| Formula | Symmetry | System | Theory | Result |
|---|---|---|---|---|
| trigonal GaAl₂Sb₃ | P3m1, No. 156 | at 2 GPa | hybrid DFT (HSE06) | calculated band gap 1.36 eV |
| tetragonal Li₂HfZnIn₂ | I4mm, No. 107 | - | r2SCAN+SOC | N(E) within ~0.4 eV of E_F 0.339 states/eV per atom; alloy formation enthalpy from the P4/mmm parent compounds Li₂HfZn₃ and Li₂HfIn₃ -3.831 meV/atom |